DFT results

Crystal, Symmetry, Functional, Calculated energy gap [eV], experiment
ordered SrSe0.5S0.5, "R-3m, no. 166", HSE06, 3.16, -
zavaritskite (BiOF), -, HSE06, 4.55, band gap 3.4 eV
SiSe2, "I-42d, no. 122", HSE06+D3, 3.03, SiSe2 (phase not stated): band gap 2.4 eV
NaY2F7, "R-3m, no. 166", TASK, 9.59, -
NiAl2, "Fm-3m, no. 225", r2SCAN, 0.00, -
Rb2AgScBr6, "Fm-3m, no. 225", HSE06, 4.14, -
Ca5Al2Sb6, Pbam, r2SCAN, 0.39, "optical gap 0.65 eV (Ca5Ga2As6 type, optical absorption)"
BaO2, "Pa-3, no. 205", DD-r²SCANH with spin-orbit coupling, 5.87, -
Cu6ZnFe2Ge3S12, "I-4, no. 82", HSE06, 1.89, -
MnGe2Se4, "R-3m, no. 166", HSE06, 0.00, -
K2Zn(NH2)4, P-1, HSE06, 3.63, -
BiAs, "R3m, no. 160", HSE06, 0.00, -